Calculated properties

At the r²SCAN+rVV10 on r²SCAN geometries level, one impact of a neutral 35 eV Ar atom on restructured model of amorphous Si3N4 containing NH2 and NH (normal incidence, impact line 1.12 Å from a N atom 4.2 Å below the top and 0.41 Å from a Si atom 5.2 Å below the top, slab at 0 K, at peak force on the projectile) (remark: not checked against measurements; one trajectory, not a mean; a learned potential made the glass) shows a potential energy (relative to the slab at rest and the projectile far away) of 14.26 eV. At the binary-encounter-Bethe (BEB) theory on Hartree-Fock orbitals with an ωB97M-V threshold level, gaseous Rh(Me-amd)(cod) (name: (1,5-cyclooctadiene)(N,N'-dimethylacetamidinato)rhodium) (remark: not checked against measurements) shows a total electron-impact ionization cross section at 8 eV of 0.232 Å². According to DFT-HSE06, a complex of a Nb substitutional on Hf and a vacancy on the O sublattice (Nb_{Hf}–V_{O}) in monoclinic hafnia [No. 14] (charge -1, spin 1, on the O site with 4 Hf at a mean 2.20 Å, about C1 symmetry, nucleus: Hf with 6 O at 2.00 to 2.27 Å, 3.28 Å from the atom with the most spin) has a net spin on the atom (in its Voronoi cell) of -0.008 electrons, a net s spin on the atom (in its PAW sphere) of -0.001 electrons, a net p spin on the atom (in its PAW sphere) of -0.001 electrons and a net d spin on the atom (in its PAW sphere) of -0.002 electrons. At the r²SCAN+rVV10 level, hexafluoroacetylacetone (enol) adsorbed on fluorinated anatase TiO2(101), with 5.2 terminal F and 5.2 bridging F per nm² (intact molecule, surface coverage 0.86 nm^-2) shows a deformation energy of the surface of 0.02 eV, a deformation energy of the adsorbate of 0.02 eV, an interaction energy of the deformed adsorbate and surface of -0.60 eV and a nonlocal dispersion term of the adsorption energy of -0.39 eV. According to r²SCAN+rVV10, t-phase Hf0.5Zr0.5O2 (P42/nmc) with 6.25% Na (cation-site basis) and 4.69% compensating O vacancies (O-site basis) (no applied stress, one SQS realization with cell contents Hf15Zr15Na2O61) (remark: this method missed its lab check; the tetragonal cell is distorted, and is tetragonal only on average) has an energy relative to the polar Pca21 phase of -52.5 meV per formula unit. According to r²SCAN+rVV10, the reaction Hf-O + H2 → Hf-H + H-O of one molecule with one Hf-O bond in vitreous Hf2Si2O5N2 (at one 1.96 Å bond picked for a low transition state, with the attacked Hf bonded to 4 O and 2 N, and the leaving O to 1 Si and 1 Hf at an angle of 131° to the bond) (remark: barely checked against measurements; a learned potential made the glass; probably about 0.2 eV too low, to judge by coupled cluster on molecules; the search is unsure in glasses with a metal; the attacked bond doesn't fully break) has a transition-state energy (relative to the free gas and the empty glass) of 0.97 eV and an activation barrier (from the molecule's lowest state beside the bond) of 0.73 eV. According to ωB97M-V/C-PCM//B3LYP-D4, aqueous-phase scission of the silicon–oxygen bond in SiF3-OSi(OH)3 (a molecular model for SiO2) by HF (microsolvated by 2 extra waters, 1 mol/L etchant, associative route) (remark: this method missed its lab check) has a Gibbs energy of the reactant complex relative to the separated reactants (25 °C) of 23.3 kJ/mol, a Gibbs energy of the first transition state relative to the separated reactants (Si-F forms and H transfer, 25 °C) of 46.3 kJ/mol, a Gibbs energy of the first intermediate relative to the separated reactants (adduct, 25 °C) of 19.8 kJ/mol, a Gibbs energy of the second transition state relative to the separated reactants (Si-O forms and H transfer, 25 °C) of 55.9 kJ/mol, a Gibbs energy of the second intermediate relative to the separated reactants (adduct, 25 °C) of 16.6 kJ/mol and a Gibbs energy of the third transition state relative to the separated reactants (Si-O breaks and H transfer, 25 °C) of 36.4 kJ/mol. According to DFT-HSE06, a complex of a Ge substitutional on Al and a Mg substitutional on Al (Ge_{Al}–Mg_{Al}) in 2H-aluminum nitride (charge +1, spin 1/2, about Cs symmetry, nucleus: Al with 4 N at 1.89 Å, 2.86 Å from the atom with the most spin) has a quadrupole coupling eQVzz/h of ²⁷Al of 1.05 MHz, a field-gradient asymmetry η of 0.08, a net spin on the atom (in its Voronoi cell) of -0.005 electrons, a net s spin on the atom (in its PAW sphere) of 0.001 electrons, a net p spin on the atom (in its PAW sphere) of -0.002 electrons and a net d spin on the atom (in its PAW sphere) of -0.001 electrons. According to HSE06 on r²SCAN geometries, a Ga atom (bonded to 4 O; 2.90 Å from the defect) at interstitial H (charge +1; as a hydroxyl; nearest metals Ga at 2.3 Å, Zn at 2.4 Å, Zn at 2.5 Å, Zn at 2.7 Å and Ga at 2.9 Å) in amorphous mixed oxide of indium, gallium and zinc in the atomic proportions 1:3:2 (remark: such values missed their lab check; a learned potential made the glass; includes a lasting rearrangement of the glass; the sign means little, as η is near 1) has a quadrupole coupling C_Q of ⁷¹Ga of 19.0 MHz. At the ωB97M-V/C-PCM//B3LYP-D4 level, neutral aqueous hydrolysis of Si(OH)F2–OSiH3 (a cluster mimicking SiO2) at the Si–O bond (1 additional explicit water molecule(s), neat water, associative pathway) (remark: this method missed its lab check) shows a Gibbs energy of the reactant complex relative to the separated reactants (25 °C) of 7.6 kJ/mol, a Gibbs energy of the first transition state relative to the separated reactants (Si-O forms, 25 °C) of 27.7 kJ/mol, a Gibbs energy of the first intermediate relative to the separated reactants (adduct, 25 °C) of 29.3 kJ/mol, a Gibbs energy of the second transition state relative to the separated reactants (H transfer, 25 °C) of 79.1 kJ/mol, a Gibbs energy of the second intermediate relative to the separated reactants (adduct, 25 °C) of 69.2 kJ/mol and a Gibbs energy of the third intermediate relative to the separated reactants (adduct, 25 °C) of 42.2 kJ/mol. According to LAK with a full core hole on r²SCAN geometries, an O atom (neighbours Ga at 1.80 Å (which has 4 O), In at 2.03 Å (5 O)) in amorphous mixed oxide of indium, gallium and zinc in the atomic proportions 1:4:1 (quenched, defect-free, sample ID 2, 1 eV broadening applied, energy calibrant: measured ZnO peak) (remark: such values missed their lab check; a learned potential made the glass) has an onset of the O K-edge absorption (where the cross-section reaches 0.25 Mb) of 531.25 eV, a centroid of the O K-edge absorption (over 528 to 548 eV) of 538.27 eV, a peak energy of the O K-edge absorption (1st of 2 peaks) of 533.9 eV and a peak energy of the O K-edge absorption (2nd of 2 peaks) of 538.6 eV. At the DFT-HSE06 level, As on Ga's site next to Te on As's site in zinc-blende GaAs [F-43m] (charge 0, spin 1/2, about C3v symmetry, nucleus: As with 3 Ga at 2.44 to 2.45 Å and 1 As at 2.51 Å, 2.51 Å from the atom with the most spin, mean of 3 alike) shows a quadrupole coupling eQVzz/h of ⁷⁵As of 53.9 MHz, a field-gradient asymmetry η of 0.10, a net spin on the atom (in its Voronoi cell) of 0.112 electrons, a net s spin on the atom (in its PAW sphere) of 0.006 electrons, a net p spin on the atom (in its PAW sphere) of 0.050 electrons and a net d spin on the atom (in its PAW sphere) of 0.001 electrons. According to r²SCAN+rVV10//rev-vdW-DF2, the reaction Cu(hfac)(vtms)* → Cu(CF3C(O)CC(CF3)O)(vtms)* + H* on Al-terminated θ-CuAl2(001) precovered with 1.6 hfac per nm² (1.83 nm² cell, hfac: hexafluoroacetylacetonate, vtms: vinyltrimethylsilane, SiC5H12) (remark: the same calculation in rev-vdW-DF2 missed its lab check on clean surfaces' barriers; the surface itself rearranges; the layer rearranges into a higher form than its reference, and a lower one may exist; it binds differently on the clean surface) has an energy of the transition state less that on the clean surface, both relative to the gas of 1.33 eV. According to LAK on r²SCAN geometries, GaSb (F-43m) with Be replacing 3.12% of the Ga atoms (5.5×10²⁰ cm⁻³) (periodically arranged neutral impurities, cell dimensions from r2SCAN+rVV10 for the undoped crystal, no spin-orbit interaction) (remark: the same calculation in HSE06 missed its lab check) has a computed change in the band gap on doping (between the host-like band edges) of 0.025 eV. At the LAK on r²SCAN geometries level, an O atom (bonded to 1 In, 1 Ga and 1 Zn; 3.83 Å from the defect) at an O vacancy holding one H (charge +1; as H on metal; the missing O was bonded to 1 In and 3 Zn; nearest metals Zn at 1.9 Å, Zn at 2.3 Å, Zn at 2.5 Å, In at 2.8 Å and Zn at 3.8 Å) in amorphous mixed oxide of indium, gallium and zinc in the atomic proportions 2:1:2 (remark: such values missed their lab check; a learned potential made the glass) shows a quadrupole coupling C_Q of ¹⁷O of 3.99 MHz. At the r²SCAN on HSE06 geometries level, Ca on Al's site next to Zn on Al's site in α-Al2O3 [R-3c] (charge -1, spin 1/2, about C1 symmetry, nucleus: Al with 6 O at 1.85 to 1.96 Å, 1.91 Å from the atom with the most spin) shows a quadrupole coupling eQVzz/h of ²⁷Al of 3.15 MHz and a net spin on the atom (in its Voronoi cell) of 0.001 electrons.